{"formula": "α-cristobalite SiO2(101) with 2.4 OSiMe3 and 2.4 OH per nm²", "case": "O atom (in a molecule with no bond to the surface; bonded to H and C; donating an H bond to O) of intact adsorbed acetic acid, coverage 0.61 per nm²", "xc": "r2SCAN ΔSCF on r2SCAN+rVV10 geometries", "remark": "its lab check passed, but had no case like this; one of several forms of this termination; at best metastable, as a reacted form is lower", "O 1s XPS binding energy referred to the vacuum level of the surface before adsorption and calibrated to a single measured peak [eV]": 538.58, "O 1s relative binding energy (substrate line set to zero) [eV]": 1.31, "O 1s CLS in the initial-state approximation, relative to the substrate peak [eV]": 1.06, "final-state term of ΔEB(O 1s) relative to the substrate peak [eV]": 0.25}